DFT results

HSE06 hybrid DFT gives a Zn–N defect pair (Zn(In)–N(O)) in bixbyite In2O3 (Ia-3, cubic) (charge -1, spin 1/2, on the In site with 6 O at a mean 2.19 Å, about C1 symmetry) a total spin population on the In atoms of -0.02 electrons, a total spin population on the N atoms of 0.89 electrons, a total spin population on the O atoms of 0.11 electrons and a total spin population on the Zn atoms of 0.02 electrons.